Simulation summary

Calculations on non-polar orthorhombic (Pbcn) Hf0.5Zr0.5O2 (clamped to the polar phase's (001) plane at -1% biaxial strain, in its own lowest orientation, one quasi-random Hf16Zr16O64 cell) with r²SCAN+rVV10 yield a mean net Bader charge of Hf of 2.74 e, a mean net Bader charge of Zr of 2.71 e and a mean net Bader charge of O of -1.36 e.